First-principles data

compound; symmetry; theory; remark; orientationally averaged effective hole mass (harmonic average) [mₑ]
ZrP2O6F2; P-3m1; TPSS; doubtful; 2.230